[PBEsol+D3(BJ)] Mg₂Cd₃STe₄ (Cm) (remark: doubtful: it includes the strain energy of another functional's geometry): E_f = -0.53 eV/atom
[HSE06] CdCs₂Se₂ (Ibam): E_f = -1.14 eV/atom
[SevenNet-0 (machine-learned potential)] HgLi2AcBi2 (P-3m1): E_f = -0.58 eV/atom
[SevenNet-l3i5 (machine-learned potential)] IrZr₆Se₂ (P6̄2m): E_f = -0.81 eV/atom
[MS2] InTlF6 (R-3) (remark: doubtful: it includes the strain energy of another functional's geometry): E_f = -2.06 eV/atom
[PBEsol] Nb₂SiC (P6₃/mmc): E_f = -0.65 eV/atom
[WC] MoScN₂ (R3̄m) (remark: doubtful: it includes the strain energy of another functional's geometry): E_f = -1.30 eV/atom
[PBEsol] GaCo₂Sc₃ (P4/mmm), FM: E_f = -0.46 eV/atom